Within DFT-r2SCAN, an In atom (with a share of the trapped electrons; neighbours O at 2.12, 2.19, 2.27, 2.34 and 2.37 Å; nearest metal Ga at 2.76 Å; 2.04 Å from the defect) at an O vacancy (charge 0; the missing O was bonded to 2 In and 1 Ga; nearest metals Ga at 1.1 Å, In at 2.0 Å, In at 3.0 Å, Zn at 3.2 Å and In at 3.6 Å) in a-InGaZnO₄ obtained at a quenching rate of 270 K ps⁻¹ (remark: a learned potential made the glass; includes a lasting rearrangement of the glass) is found to have a gain of s electrons in the atom's sphere (relative to the same atom without the defect) of 0.08.

An In atom (with a share of the trapped electrons; neighbours O at 2.11, 2.20, 2.32 and 2.56 Å; nearest metal In at 2.90 Å; 4.99 Å from the defect) at an O vacancy holding one H (charge -1; as H on metal; the missing O was bonded to 3 In and 1 Zn; nearest metals Zn at 1.9 Å, In at 2.2 Å, In at 2.2 Å, In at 2.8 Å and Zn at 3.5 Å) in amorphous In-Ga-Zn oxide (In:Ga:Zn = 2:1:1) was studied in DFT-r2SCAN (remark: a learned potential made the glass; it may ionize in a larger cell; metals trap two of the electrons, and in HSE06 such forms are almost never as stable as charge +1), where its gain of s electrons in the atom's sphere (relative to the same atom without the defect) equals 0.18.